Within r2SCAN+rVV10//rev-vdW-DF2, W(CH3C(CH2)(CH3)N)((CH3)3CN) adsorbed on W(110) (remark: the same calculation in rev-vdW-DF2 missed its lab check; a ligand is bound by another atom than usual) is found to have a formation energy w.r.t. W(s) + CH4(g) + NH3(g) + H2(g) of 3.57 eV.
Within ωB97X-D3(BJ), gaseous LuBr2 (name: lutetium dibromide) is found to have a net Hirshfeld charge on the Lu atom of 0.55 e, a Hirshfeld charge on each Br atom of -0.27 e, a Hirshfeld spin population ρ_spin(Lu) of 0.93 and an integrated spin density on each Br atom (Hirshfeld partitioning) of 0.04.